DFT results

DFT (PBEsol) gives MoPdTe₄ (molybdenum palladium telluride) in P2₁/c, monoclinic (remark: without LO-TO splitting) a top optical phonon of 218 cm-1.